{"formula": "orthorhombic ScTi5Ru6", "sg": "Immm", "xc": "DFT-r2SCAN", "average imaginary part of the interband relative permittivity (800–2500 nm)": 13}
{"formula": "BaIr2Si2", "sg": "Fddd", "xc": "DFT-r2SCAN", "average imaginary part of the interband relative permittivity (800–2500 nm)": 25}
{"formula": "tetragonal La2ZnSnBi3", "sg": "P-4m2", "xc": "r2SCAN+rVV10", "average imaginary part of the interband relative permittivity (800–2500 nm)": 26}
{"formula": "cubic LaScGaAl", "sg": "F-43m", "xc": "DFT-r2SCAN", "average imaginary part of the interband relative permittivity (800–2500 nm)": 31}
{"formula": "hexagonal Sc3IrGa2Al3", "sg": "P-62m", "xc": "DFT-r2SCAN", "average imaginary part of the interband relative permittivity (800–2500 nm)": 29}
{"formula": "rhombohedral KPuN2", "sg": "R-3m", "xc": "DFT-r2SCAN", "average imaginary part of the interband relative permittivity (800–2500 nm)": 8.8}
{"formula": "hexagonal Zr6PdSb2", "sg": "P-62m", "xc": "DFT-r2SCAN", "average imaginary part of the interband relative permittivity (800–2500 nm)": 34}
{"formula": "monoclinic YIn2SnSe4", "sg": "P2/m", "xc": "r2SCAN+rVV10", "average imaginary part of the interband relative permittivity (800–2500 nm)": 8.7}
{"formula": "tetragonal Y2ZrInO", "sg": "P4/mmm", "xc": "DFT-r2SCAN", "average imaginary part of the interband relative permittivity (800–2500 nm)": 28}
{"formula": "orthorhombic Sr2PtSn3", "sg": "Fmmm", "xc": "DFT-r2SCAN", "average imaginary part of the interband relative permittivity (800–2500 nm)": 18}
{"formula": "trigonal TiTa3In2C2", "sg": "P3m1", "xc": "DFT-r2SCAN", "average imaginary part of the interband relative permittivity (800–2500 nm)": 29}
{"formula": "tetragonal Pt9ZnGa2", "sg": "P4/mmm", "xc": "DFT-r2SCAN", "average imaginary part of the interband relative permittivity (800–2500 nm)": 27}
{"formula": "monoclinic Na3Ag2Sn4", "sg": "C2/m", "xc": "DFT-r2SCAN", "average imaginary part of the interband relative permittivity (800–2500 nm)": 12}
{"formula": "Hf2PdPt3", "sg": "Pmc21", "xc": "DFT-r2SCAN", "average imaginary part of the interband relative permittivity (800–2500 nm)": 36}
{"formula": "Mo3IrB3", "sg": "Cmcm", "xc": "DFT-r2SCAN", "average imaginary part of the interband relative permittivity (800–2500 nm)": 60}
{"formula": "LaNiRhSbP", "sg": "P4/nmm", "xc": "DFT-r2SCAN", "average imaginary part of the interband relative permittivity (800–2500 nm)": 33}
{"formula": "orthorhombic Zr2ZnIn3", "sg": "Cmmm", "xc": "DFT-r2SCAN", "average imaginary part of the interband relative permittivity (800–2500 nm)": 23}
{"formula": "tetragonal ErZn12", "sg": "I4/mmm", "xc": "DFT-r2SCAN", "average imaginary part of the interband relative permittivity (800–2500 nm)": 44}
{"formula": "Sm2Mn3Cu9P7", "sg": "P-6", "xc": "DFT-r2SCAN", "average imaginary part of the interband relative permittivity (800–2500 nm)": 18}
{"formula": "tetragonal HoTiSi", "sg": "P4/nmm", "xc": "DFT-r2SCAN", "average imaginary part of the interband relative permittivity (800–2500 nm)": 20}
{"formula": "monoclinic CaPtP2", "sg": "P2/m", "xc": "DFT-r2SCAN", "average imaginary part of the interband relative permittivity (800–2500 nm)": 5.6}
{"formula": "hexagonal Sc3CoAl3Ge2", "sg": "P-62m", "xc": "DFT-r2SCAN", "average imaginary part of the interband relative permittivity (800–2500 nm)": 15}
{"formula": "tetragonal Hf2AuSi2", "sg": "P4/mbm", "xc": "DFT-r2SCAN", "average imaginary part of the interband relative permittivity (800–2500 nm)": 23}
{"formula": "tetragonal YbNi2P2", "sg": "I4/mmm", "xc": "DFT-r2SCAN", "average imaginary part of the interband relative permittivity (800–2500 nm)": 26}